DFT results

1. ordered ZnTe₀.₅Se₀.₅ in Cm, Ni-on-Zn substitution, Wyckoff site 2a, x = 0.24, y = 0, z = 0.75: HSE (0/1-) acceptor level above the valence band 1.15 eV, (0/1-) acceptor level below the conduction band 0.95 eV
2. HfO2 in Pca21, Y on Hf's site next to a vacancy of O: r²SCAN (2+/1+) double donor level above the valence band -0.29 eV, (1+/0) donor level above the valence band 3.07 eV, (0/1-) acceptor level above the valence band 3.66 eV, (1-/3-) transition level above the valence band 4.65 eV
3. wurtzite CdS in P63mc, Li on Cd's site: r2SCAN+rVV10 with HSE06 band edges (remark: further charges may be stable) (1+/1-) transition level above the valence band 0.23 eV, (1+/1-) transition level below the conduction band 2.00 eV
4. Ba2Bi2O5 in P21/c, N on O's site, site 2a at 0 0 0: HSE (remark: further charges may be stable) (3+/1-) transition level above the valence band 1.37 eV, (3+/1-) transition level below the conduction band 1.63 eV
5. PtGeSe in Pca2₁, As-on-Se substitution: HSE (0/1-) acceptor level above the valence band 0.00 eV, (0/1-) acceptor level below the conduction band 0.85 eV
6. CdAs2 in I4122, interstitial H: r2SCAN+rVV10 with HSE06 band edges (1+/0) donor level above the valence band 0.92 eV, (1+/0) donor level below the conduction band 0.01 eV
7. Ca₂Ge₃O₈ in C2/m, Co-on-Ge substitution, Wyckoff site 2a, x = 0, y = 0, z = 0: r2SCAN with HSE06 band edges (1+/0) donor level above the valence band 0.77 eV, (1+/0) donor level below the conduction band 4.29 eV, (0/1-) acceptor level above the valence band 2.57 eV, (0/1-) acceptor level below the conduction band 2.48 eV, (1-/2-) double acceptor level above the valence band 4.91 eV, (1-/2-) double acceptor level below the conduction band 0.15 eV
8. Ca₂ZnO₃ in Cmc2₁, N-on-O substitution, Wyckoff site 4a, x = 0, y = 0.37, z = 0.05: r2SCAN with HSE06 band edges (3+/2+) triple donor level above the valence band 0.43 eV, (3+/2+) triple donor level below the conduction band 3.64 eV, (2+/0) transition level above the valence band 1.41 eV, (2+/0) transition level below the conduction band 2.66 eV, (0/1-) acceptor level above the valence band 2.20 eV, (0/1-) acceptor level below the conduction band 1.87 eV
9. Sr₂BN₂F in Pnma, antisite B on the N sublattice, direct coordinates 0.32 0.25 0.73, Wyckoff symbol 4c: HSE (1-/2-) double acceptor level above the valence band 3.01 eV, (1-/2-) double acceptor level below the conduction band 0.73 eV
10. Cu₂CdSiTe₂Se₂ in Fmm2, Si vacancy: HSE (2-/3-) triple acceptor level above the valence band 1.09 eV, (2-/3-) triple acceptor level below the conduction band 0.09 eV
11. Ba₄TiSb₄ in P4₂/nmc, O-on-Sb substitution: r2SCAN+rVV10 with HSE06 band edges (1+/0) donor level above the valence band 0.93 eV, (1+/0) donor level below the conduction band 0.15 eV
12. 4H-SiC, Sc-on-Si substitution adjacent to the C vacancy: r²SCAN (1+/0) donor level above the valence band 1.13 eV, (0/1-) acceptor level above the valence band 1.69 eV, (1-/2-) double acceptor level above the valence band 2.29 eV